Simulation summary

harmonic transition-state theory on RPBE//rev-vdW-DF2 gives COOH* → CO2* + H* on Al/Ru-terminated RuAl(110) a log₁₀ of the forward rate constant kf (s⁻¹) at 200 °C of 4.7, a log₁₀ of the forward rate constant kf (s⁻¹) at 300 °C of 6.2, a log₁₀ of the forward rate constant kf (s⁻¹) at 400 °C of 7.3 and a common logarithm of the rate constant of the back reaction in s⁻¹ per site, at 300 °C and unit coverages of 3.4. harmonic transition-state theory on r²SCAN+rVV10//rev-vdW-DF2 predicts that surface decomposition of CH3CH2CH2N(CH3)CH3* to CH3CHCH2N(CH3)CH3* + H* on the Al termination of Ni2Al3(10-11) (remark: the same calculation in rev-vdW-DF2 missed its lab check on barriers) has a log₁₀ of the forward rate constant kf (s⁻¹) at 200 °C of 2.9, a log₁₀ of the forward rate constant kf (s⁻¹) at 300 °C of 4.5, a log₁₀ of the forward rate constant kf (s⁻¹) at 400 °C of 5.6, a common logarithm of the rate constant of the back reaction in s⁻¹ per site, at 300 °C and unit coverages of -2.0 and a log₁₀ of the surface reaction probability per collision from the gas phase at 300 °C of -3.1. harmonic transition-state theory on r²SCAN+rVV10//rev-vdW-DF2 gives (CH3)2NNH2* dissociation to CH3N(CH2)NH2* + H* on PF3/Rh(111) with 3.0 PF3 species/nm² (in-plane cell area 1.01 nm²) (remark: the same calculation in rev-vdW-DF2 missed its lab check on clean surfaces' barriers; the barrier may be too high, as the path starts above the reactants' lowest state; the layer rearranges into a higher form than its reference, and a lower one may exist; the slab's lower magnetic state isn't used; may be too fast, as any rise to the separated fragments isn't counted) a log₁₀ of the forward rate constant kf (s⁻¹) at 200 °C of 2.7, a log₁₀ of the forward rate constant kf (s⁻¹) at 300 °C of 4.6 and a log₁₀ of the forward rate constant kf (s⁻¹) at 400 °C of 6.0. harmonic transition-state theory on optB88-vdW//rev-vdW-DF2 predicts that SiH3SiH(ads) → SiH3(ads) + SiH(ads) on mixed-terminated (Co/Si) CoSi2(110) (remark: the same calculation in rev-vdW-DF2 missed its lab check on barriers; the barrier may be far too high, as the path may not begin at the reactant's lowest pose) has a log₁₀ of the forward rate constant kf (s⁻¹) at 200 °C of 3.8, a log₁₀ of the forward rate constant kf (s⁻¹) at 300 °C of 5.6, a log₁₀ of the forward rate constant kf (s⁻¹) at 400 °C of 6.8 and a common logarithm of the rate constant of the back reaction in s⁻¹ per site, at 300 °C and unit coverages of 4.6.